Calculated properties

| Formula | Space group | Case | Method | Remark | Result |
|---|---|---|---|---|---|
| monoclinic hafnium dioxide | No. 14 | Ru_i, most stable geometry for each charge state | r²SCAN | the supercell may bias an open shell's anisotropy; not checked against measurements | min eig(P_ij), elastic dipole tensor, q = +1, E_F − E_VBM = 0 (positive for expansion) 4.4 eV; intermediate principal value of the elastic dipole tensor (positive = expansive) for charge state +1, Fermi level at the VBM 11.8 eV; highest principal component of the elastic dipole tensor, P_max (charge state +1, Fermi level at the valence band maximum, positive for expansion of the host) 17.0 eV |
| wurtzite gallium(III) nitride | No. 186 | V_N, most stable geometry for each charge state | DD-r2SCAN | not checked against measurements | algebraically smallest eigenvalue of P_ij, the elastic dipole tensor, in the 0 charge state (positive if the crystal expands) -6.6 eV; intermediate eigenvalue of the elastic dipole tensor in charge state 0 (positive for lattice expansion) -4.3 eV; largest principal value of the elastic dipole tensor in charge state 0 (positive for lattice expansion) 4.3 eV |